DFT results

rutile chromium dioxide was studied in r2SCAN+U, where its harmonic volumetric heat capacity at 298 K (r2SCAN+U) equals 3.10 MJ/(m³·K).
Within derived from harmonic phonons (r2SCAN+U, with PBEsol+U's Born charges), Li3CrF6 [Pna21] is found to have a harmonic volumetric heat capacity at 298 K (r2SCAN+U) of 3.35 MJ/(m³·K).
Na2UF6 [P-3] was studied in derived from harmonic phonons (r2SCAN+U, with PBEsol+U's Born charges), where its harmonic volumetric heat capacity at 298 K (r2SCAN+U) equals 2.88 MJ/(m³·K).
Mg14CdMnO16 [P4/mmm] was studied in derived from harmonic phonons (r2SCAN+U, with PBEsol+U's Born charges), where its harmonic volumetric heat capacity at 298 K (r2SCAN+U) equals 3.25 MJ/(m³·K).
CdMn7O12 [Im-3, cubic] was studied in r2SCAN+U, where its harmonic volumetric heat capacity at 298 K (r2SCAN+U) equals 3.25 MJ/(m³·K).